First-principles data

crystal; system; functional; remark; Ir 4f7/2 core-level binding energy relative to E_F (calibrated against one experimental peak) [eV]; binding energy offset of the iridium 4f7/2 photoemission peak from the substrate's own peak [eV]
(2×2) phase of fcc-site O on Ir(111) at 1/4 ML coverage; "surface Ir atom (bonded to 9 Ir, and to N of the adsorbate; 1.2 Å below the adsorbate-free surface's top heavy atom) beside intact adsorbed N2O, coverage 0.98 per nm²"; PBEsol ΔSCF on r2SCAN+rVV10 geometries; at best metastable, as a reacted form is lower; 60.66; -0.15